Calculated properties

InNi2La2(1 0 0) slab (P4/mbm), film 3.8 angstroms in thickness | PET-MAD-S 1.6 (machine-learned potential) | surface formation energy 1.02 J/m²